| formula | symmetry | case | theory | result |
|---|---|---|---|---|
| Ta₂Nb₂WB₅ (tantalum niobium tungsten boride) | R3̄m | at the lattice parameters of Ta₂Nb₂WC₅ | GGA-PBE | mean density of states in a window of roughly ±0.2 eV centred on EF 0.238 states/eV per atom |
| intermetallic TlBi | R3̄m | - | GGA-PBEsol | mean density of states in a window of roughly ±0.2 eV centred on EF 0.579 states/eV per atom; E − E(CsCl-type) -33.40 meV per atom |